Computed values

r2SCAN+rVV10 run on low-density non-crystalline SiO2, one H2 molecule, most stable site in a single supercell, center 3.14 Å from the nearest unperturbed host atom, shortest guest–host distance d(H–O) = 2.87 Å, static (remark: the glass is a bond-switching model) finished: maximum guest harmonic frequency in the frozen-host approximation = 4360 cm^-1, 2nd highest harmonic vibrational wavenumber of the guest in the rigid glass = 220 cm^-1, 3rd largest harmonic wavenumber of the guest species with the host immobilized = 190 cm^-1, rigid-host harmonic frequency ω of guest mode 4 (in descending order of frequency) = 160 cm^-1, rigid-host harmonic frequency ω of guest mode 5 (in descending order of frequency) = 140 cm^-1